N12 predicts that a Hf3 Ru1 Zn2(110) slab [No. 123] (9.1 Å thin film) has a work function φ of 3.93 eV.
rVV10 predicts that Sb8 Te3 [No. 166] has a DOS within ~0.4 eV of EF of 0.188 states/eV per atom.
DFT-HSE06 predicts that a Pt3 Si6 Ti1(11-20) slab [No. 156] (7.6 Å thin film) (remark: doubtful: it includes the strain energy of another functional's geometry) has a specific surface energy of 1.37 J/m².
DFT-PBEsol gives Si substituting for P in PNO [P32] (1 in 18) a M_tot per cell of 1 Bohr magnetons and a maximum site-projected spin moment of 0.217 Bohr magnetons.